Calculated properties

When the band of the bend of OH bonded to Si (the highest in wavenumber of 3 such; 2 modes per cell) at the reacting site after the step Ge-O-H* + HfCl4 → Ge-O-HfCl3* + HCl (earlier: GeCl4 binds at O-H and loses Cl as HCl, then H2O replaces the grafted group's Cl with OH, releasing HCl (three times)) on α-cristobalite SiO2(101) with 4.9 single silanols per nm² (1.6 nm² cell) is calculated with r2SCAN+rVV10 (remark: not checked against measurements; the product may have lower forms), the out-of-plane IR intensity per cell is 47 km/mol.